Calculated properties

Formula, Symmetry, Method, Remark, E − E(Pna21) [meV per atom]
low cristobalite (SiO2), -, PET-MAD-S 1.6 (machine-learned potential), -, 0.730
Al2O3, No. 160, LDA, doubtful: it includes the strain energy of another functional's geometry, 72.51
ZnGeN2, No. 14, PBE+D3(BJ), doubtful: it includes the strain energy of another functional's geometry, 84.82
Li3CuF6, R-3, SevenNet-0 (machine-learned potential), -, -0.260